adsorbate-free anatase TiO2(101), etch step *Ti + *OH + HCl(g) → *Ti-Cl + H2O(g) (HCl turning OH into H2O; once the site has reacted with 1 HCl), periodic surface cell, 1.16 nm² in area by RPBE//r2SCAN+rVV10 (remark: not checked against measurements; a higher saddle may lie on the way; the barrier may be largely the molecule's release from another site) => effective barrier including desorption, defined as the largest rise from any state to a later state 0.49 eV
atomic F on the Cu(100) surface, 1.7 F atoms/nm², most stable site by BEEF-vdW on rescaled rev-vdW-DF2 geometries (remark: the same calculation in rev-vdW-DF2 missed its lab check on pure metals; has an imaginary mode, so a lower structure may lie near) => adsorption energy of F referenced to gaseous HF minus ½ H2, negative if exothermic -0.38 eV